| Crystal | Case | Theory | Remark | Activation energy from the adsorbed state [eV] | Energy of the transition state with respect to the infinitely separated reactants [eV] | Backward barrier from the surface-bound products [eV] |
|---|---|---|---|---|---|---|
| hydroxylated α-cristobalite SiO2(101) (4.9 OH/nm², single silanols) | etch step (*O)2(*S)SiF + HF(g) + HF(g) → (*O)2SiF2 + *SH + HF(g) (HF breaking the Si-S back bond, with a second HF as the proton's relay; S in place of one of the site's O neighbours), supercell cross-section 1.63 nm² | HSE06-D3(BJ)//r2SCAN+rVV10 | r2SCAN+rVV10 missed its lab check on barriers | 1.49 | 0.41 | 0.63 |